Calculated properties

Q: What does r2SCAN+D3(BJ) give for a Co-for-Ga substitution in GaS (R-3m) (1 in 14)?
A: The substitution energy is 1.52 eV.

Task: estimate the HISS result for a (001)-oriented HfEuS3 surface (Pnma) (12.9 Å film) (remark: doubtful: this k-mesh is coarse for a metal).
Answer: electron affinity 3.98 eV

Q: What does LAK give for the (10-10) surface of ScAgSe2 (P-3m1) (10.0 Å film)?
A: The electron affinity is 4.40 eV.

Task: estimate the DFT (LDA) result for a (11-20)-oriented Cu4ScP2 surface (R-3m) (3.9 Å film) (remark: doubtful: it includes the strain energy of another functional's geometry).
Answer: surface energy 1.57 J/m2

Task: estimate the DFT-PBEsol result for a (110)-oriented Heusler InPd2Ti surface (9.0 Å film).
Answer: surface energy 1.50 J/m2

Q: What does DFT-r2SCAN give for a Pb-for-Sn substitution in SnGaRu2Sc4 (R-3m) (1 in 4)?
A: The substitution energy is 0.66 eV.

Task: estimate the DFT-HSE06 result for B4PAs2Sb (Cm).
Answer: theoretical band gap 1.42 eV

Q: What does WC give for a (010)-oriented Zn3Be2SSe4 surface (Cm) (3.8 Å film)?
A: The ionization energy is 6.06 eV.

Q: What does DFT-HSE06 give for a (010)-oriented NbScP surface (Pnma) (7.1 Å film) (remark: doubtful: it includes the strain energy of another functional's geometry)?
A: The surface energy is 2.23 J/m2.

Task: estimate the DFT-HSE06 result for a Sn-for-As substitution in Cu4BaAs2 (R-3m) (1 in 8).
Answer: density of states within about 0.4 eV of the Fermi level 0.164 states/eV per atom

Task: estimate the v2-sregTM result for a (110)-oriented Na5Cl4Br surface (C2/m) (7.6 Å film).
Answer: ionization energy 6.53 eV

Q: What does DFT-PBEsol give for a neutral P-on-As antisite in Y6As2PTe3 (P-1) (36-atom cell)?
A: The density of states within about 0.4 eV of the Fermi level is 0.343 states/eV per atom.

Q: What does DFT-r2SCAN give for Al substituting for Cd (site 4 of 4) in MgCd2S3 (P3m1) (1 in 12)?
A: The theoretical widest gap near the Fermi level is 1.765 eV and the theoretical gap between filled and empty levels is 0.000 eV.

Task: estimate the HSE03 result for TiTa4C5 (R-3m).
Answer: density of states within about 0.4 eV of the Fermi level 0.264 states/eV per atom

Task: estimate the DFT-r2SCAN result for a neutral Ca-on-Sr antisite (site 2 of 2) in ZnCa4Sr3 (P4/mmm) (32-atom cell).
Answer: density of states within about 0.4 eV of the Fermi level 1.089 states/eV per atom

Task: estimate the rev-vdW-DF2 result for a (100)-cut slab of InCo2Hf2 (about 7 Å thick (on the ordered crystal's own axes)).
Answer: density of states within about 0.2 eV of the Fermi level 0.801 states/eV per atom